{"compound": "MoCo", "space_group": "Pmma", "method": "hybrid DFT (HSE06)", "lowest zone-centre optic mode frequency (negative when imaginary) [cm-1]": 45.86}
{"compound": "TaW2VP4", "space_group": "P-6m2", "method": "PET-OMat-S (machine-learned potential)", "lowest zone-centre optic mode frequency (negative when imaginary) [cm-1]": 93.60}
{"compound": "Sc2ZnAl3", "space_group": "R-3m", "method": "DFT-LDA", "lowest zone-centre optic mode frequency (negative when imaginary) [cm-1]": 121.6}
{"compound": "BaTiNb2O8", "space_group": "P-3m1", "system": "-3% uniaxial strain along [11-20]", "method": "DFT (PBEsol)", "lowest zone-centre optic mode frequency (negative when imaginary) [cm-1]": -47.98, "mean electronic dielectric constant ε∞": 4.256, "n∞ (orientational average)": 2.063}
{"compound": "YMnSi", "space_group": "P4/nmm", "system": "lattice parameters set to LaMnSi values", "method": "r2SCAN+D3(BJ)", "lowest zone-centre optic mode frequency (negative when imaginary) [cm-1]": 72.12}
{"compound": "SrMgPO4F", "space_group": "C2/c", "method": "DFT (PBEsol)", "lowest zone-centre optic mode frequency (negative when imaginary) [cm-1]": 46.27, "mean electronic dielectric constant ε∞": 2.773, "n∞ (orientational average)": 1.665}
{"compound": "Li2CrOCl5", "space_group": "Cm", "method": "DFT (r2SCAN)", "lowest zone-centre optic mode frequency (negative when imaginary) [cm-1]": 38.10}
{"compound": "RuPdNi2", "space_group": "P4/mmm", "system": "on the lattice of MnPdNi2", "method": "hybrid DFT (HSE06)", "remark": "doubtful: it relaxed to a cell whose proportions differ from the given one's by over 8%", "lowest zone-centre optic mode frequency (negative when imaginary) [cm-1]": 125.8}
{"compound": "CaZnP", "space_group": "C2/m", "system": "uniaxial strain ∥ [010]: +3%", "method": "DFT (r2SCAN)", "lowest zone-centre optic mode frequency (negative when imaginary) [cm-1]": 120.6}
{"compound": "FrRb2TaO4", "space_group": "I-42m", "system": "lattice parameters set to FrK2TaO4 values", "method": "HISS", "lowest zone-centre optic mode frequency (negative when imaginary) [cm-1]": -44.39}
{"compound": "Hg3Zn5S5Se3", "space_group": "P3m1", "system": "+1.2% biaxial strain in the (0001) plane", "method": "PET-OMAD-S (machine-learned potential)", "lowest zone-centre optic mode frequency (negative when imaginary) [cm-1]": 16.78}
{"compound": "Ca2GaSn", "space_group": "P4/mmm", "method": "hybrid DFT (HSE06)", "lowest zone-centre optic mode frequency (negative when imaginary) [cm-1]": 35.11}
{"compound": "Sn5Ge4Si", "space_group": "Imm2", "system": "+1.5% shear strain between [001] and [100]", "method": "DFT (r2SCAN)", "lowest zone-centre optic mode frequency (negative when imaginary) [cm-1]": 38.96}
{"compound": "BeMgGeTe4", "space_group": "I-4", "method": "DFT (PBEsol)", "lowest zone-centre optic mode frequency (negative when imaginary) [cm-1]": 52.42}
{"compound": "BiBr3", "space_group": "C2/m", "system": "ε_biax = +1% in the (001) plane, all other strains zero", "method": "rVV10", "lowest zone-centre optic mode frequency (negative when imaginary) [cm-1]": 32.70}
{"compound": "Al4Sn2TeS", "space_group": "I-4", "method": "PET-MAD-S 1.6 (machine-learned potential)", "lowest zone-centre optic mode frequency (negative when imaginary) [cm-1]": 63.89}